First-principles data

Formula, Case, Theory, Remark, Result
amorphous In-Ga-O with In:Ga = 1:1, "O atom (of a hydroxyl; neighbours Ga at 1.92 Å (which has 4 O), In at 2.14 Å (5 O); H at 1.007 Å; 1.01 Å from the defect) at interstitial H (charge -1; as a hydroxyl; nearest metals Ga at 2.3 Å, Ga at 2.5 Å, In at 2.5 Å, In at 3.2 Å and In at 3.2 Å)", r²SCAN, "not checked against measurements; a learned potential made the glass; metals trap two of the electrons, and in HSE06 such forms are almost never as stable as charge +1; includes a lasting rearrangement of the glass; without the cell's charged background, about 0.2 eV higher per unit of positive charge; with the core hole its sign may differ", "O 1s binding energy shift without final-state effects, relative to the O average in the defect-free film 0.21 eV; O 1s BE shift (initial state only, same atom, defective minus pristine) 0.66 eV"
a shorted capacitor of polar (Pca21) Hf0.5Zr0.5O2 (001) between Mo(110) electrodes, "8 cation planes thick, ordered alloy, at +2% biaxial strain, bcc Mo strained to fit the film, abrupt single-domain model, polarization counted from cubic fluorite", r2SCAN+rVV10, the same calculation in HSE06 missed its lab check, electron barrier Φe at the interface with positive bound polarization charge 1.58 eV
"amorphous HfO2 with 6.7 OH per nm², then modified (added HF: 1.7 per nm²)", "recoil ejection of HfF(OH) from the surface, entire HfF(OH) fragment knocked perpendicularly away from the surface, initially held by 4 Hf–O bonds with its Hf atom 2.06 Å lower than the highest atom, lateral cell area 1.19 nm², 0 K", r2SCAN+rVV10 on r2SCAN geometries, not checked against measurements; a learned potential made the glass, single-point removal energy of neutral HfF(OH) with no geometry optimization 16.25 eV
gaseous Al(allyl)2, name: bis(allyl)aluminium, G0W0@ωB97X-D3(BJ)//ωB97X-D3(BJ), not checked against measurements, "ionization energy of occupied level 19, counted from the highest, degenerate levels grouped 24.6 eV; ionization energy of occupied level 20, counted from the highest, degenerate levels grouped 25.6 eV"
monoclinic gallia, "Fe(Ga)–Al(Ga) pair, charge 0, spin 5/2, on the Ga site with 6 O at a mean 2.00 Å and the Ga site with 6 O at a mean 2.00 Å, about C1 symmetry, nucleus: O with 2 Ga at 1.83 Å and 1 Fe at 1.96 Å, 1.96 Å from the atom with the most spin", DD-PBE0 on HSE06 geometries, -, "a_iso(¹⁷O) -15.7 MHz; axial component of the ¹⁷O hyperfine tensor, (A∥ − A_iso)/2 -1.96 MHz; ¹⁷O nuclear quadrupole coupling e²Qq/h 5.82 MHz; atomic spin population (Voronoi partitioning) 0.109 electrons"
β-Si3N4(0001) with 6.0 NH2 and 6.0 NH per nm², "band of the rock of NH2 bonded to Si (the 3rd highest in wavenumber of 3 such; one mode per cell) at the reacting site after the step N-HfCl(NH2)2* + NH3 → N-Hf(NH2)3* + HCl (earlier: HfCl4 binds at N-H and loses Cl as HCl, then NH3 replaces the grafted group's Cl with NH2, releasing HCl (twice)), 1.5 nm² cell", r2SCAN+rVV10, "the product may have lower forms; less sure, as it couples to atoms that were held", proportion of the band due to the named motion 71 %
Sc–O bond cleavage in ScCl2(H2O)-OSc(OH)2(H2O) (a cluster model of Sc2O3) by HF together with H3O⁺ in aqueous solution, "reactants plus 3 explicit H2O, preformed etchant complex conc. 1 M, incoming group attaches to the metal first", PBE0-D3(BJ)/SMD//B3LYP-D4, "this method missed its lab check; the change with temperature is unreliable; the metal has fewer neighbors than in many solids, so may react far more easily than its film; the metal may hold too few waters; ωB97M-V's barriers on metals are below measured ones; forms with a further bridge, which can be much lower, were left out", base-10 logarithm of the per-bond Eyring rate in s⁻¹ at 80 °C and a pre-associated etchant concentration of 1 mol L⁻¹ 6.1
Zn2SnO4 (P4122) with Cl on 3.12% of the O sites (1.5×10²¹ cm⁻³), "periodic array of neutral dopants, site beside 3 Zn and 1 Sn, at the undoped r2SCAN lattice, site symmetry 1, no spin-orbit coupling", r²SCAN, not checked against measurements, "electron–dopant coupling strength (RMS matrix element × cell volume, Δk = 0.81 Å⁻¹, 1.69 eV from the CB edge) 15 eV Å³"